Simulation summary

crystal & case & method & remark & result \\
\hline
SiH3(NEt2) adsorbed on bare TiN(100) & molecular adsorption, coverage 0.86 nm⁻² & vdW-DF2 & - & closest bonding distance of adsorbate Si to surface N 1.78 Å \\
CHCHCHCCHCHC* → CCHCHCCHCHC* + H* on Rh(211) & - & RPBE//rev-vdW-DF2 & not checked against measurements & reaction energy for separately adsorbed reactants and products -0.56 eV \\